formula; case; functional; remark; result
β-Si3N4(0001) surface with 6.0 NH2/nm² and 6.0 NH/nm²; reaction Ni(CO)4 → Ni(CO)3* + CO (neutral ligand's displacement), 1.50 nm² surface cell; HSE06-D3(BJ)//r²SCAN+rVV10; not checked against measurements; "adsorption energy before reaction (negative if bound) -0.45 eV; reaction energy (from the separated reactants to the separated products) 0.27 eV; reaction energy (from the separated reactants to the separated products, at the best site found) 0.10 eV; reaction energy (from the separated reactants to the adsorbed products, before desorption) 0.19 eV; desorption energy of the gaseous product 0.09 eV"
(111)B-oriented GaAs with a clean 2×2 surface; reaction AsH2C(CH3)3(g) → AsHC(CH3)3* + H* (dissociative adsorption) at two atoms of one trimer (bare As and bare As), 1.66 nm² surface cell; r²SCAN+rVV10; not checked against measurements; "adsorption energy before reaction (negative if bound) -0.41 eV; reaction energy (from the separated reactants to the product) -0.44 eV"
Ge(100)-(2×1):H,SH in which every dimer carries one SH and one H and every SH sits on the same side of the row; etch step (*Ge)2(*GeH)Ge(SH) + H2O(g) → (*Ge)2(*GeH)Ge(OH) + H2S(g) (H2O replacing SH), site Ge starting with bonds to S at 2.26 Å and to Ge at 2.45, 2.46, 2.50 Å, 1.28 nm² cell; ωB97M-V//r²SCAN+rVV10 with a CCSD(T) cluster correction; not checked against measurements; "adsorption energy before reaction (negative if bound) -0.39 eV; reaction energy (from the separated reactants to the separated products) 0.53 eV; reaction energy (from the separated reactants to the adsorbed products, before desorption) 0.25 eV; desorption energy of the gaseous product 0.28 eV"
adsorbate-free amorphous Al2O3; etch step CH3Cl(g) → CH3 (on 1 O) + Cl (on 1 Al), with the surface's O-Al and O-Al formed, and O-Al parted (CH3Cl breaking its C-Cl bond), 1.11 nm² surface cell; r²SCAN+rVV10; "not checked against measurements; one patch of a glass that a learned potential made"; "adsorption energy before reaction (negative if bound) -0.85 eV; reaction energy (from the separated reactants to the product) -1.63 eV"
H-terminated Si(110) (one H per surface Si atom); etch step (*Si)(*SiH)2Si• + HBr(g) → (*Si)(*SiH)2SiBr + H(g) (the dangling bond taking Br from HBr), 1.25 nm² surface cell; HSE06-D3(BJ)//r²SCAN+rVV10 with a CCSD(T) cluster correction; not checked against measurements; "adsorption energy before reaction (negative if bound) -0.13 eV; reaction energy (from the separated reactants to the separated products) 0.23 eV; reaction energy (from the separated reactants to the adsorbed products, before desorption) 0.23 eV; desorption energy of the gaseous product 0.00 eV"
α-cristobalite SiO2(101) with 4.9 single silanols per nm²; "reaction O-ZnMe* + H → O-Zn* + CH4 (ligand's removal by a hydrogen atom; following O-H* + ZnMe2 → O-ZnMe* + CH4; the grafted Zn is bonded to one O of the surface), 1.63 nm² cell"; RPBE//r²SCAN+rVV10; not checked against measurements; "adsorption energy before reaction (negative if bound) 0.04 eV; reaction energy (from the separated reactants to the separated products) -1.61 eV; reaction energy (from the separated reactants to the adsorbed products, before desorption) -1.47 eV; desorption energy of the gaseous product -0.14 eV"